compound & case & functional & remark & energy referenced to the polar Pca21 film [meV per formula unit] \\
\hline
t-phase Hf₀.₅Zr₀.₅O₂ (P42/nmc) with 12.5% Gd (cation-site basis) and 3.12% compensating O vacancies (O-site basis) & lattice-matched to the polar phase's (001) plane under 0% biaxial strain, own minimum-energy orientation, cation disorder from a single Hf₁₄Zr₁₄Gd₄O₆₂ SQS & PBEsol & the same calculation in r2SCAN+rVV10 missed its lab check; the tetragonal cell is distorted, and is tetragonal only on average & -6.2 \\
Sr-doped polar orthorhombic Hf₀.₅Zr₀.₅O₂ (Pca2₁) with Sr on 3.12% of cation sites and charge-compensating vacancies on 1.56% of O sites & lattice-matched to the polar phase's (111) plane under -1% biaxial strain, own minimum-energy orientation, cation disorder from a single Zr₁₆Hf₁₅SrO₆₃ SQS & r2SCAN & not checked against measurements & 0.0 \\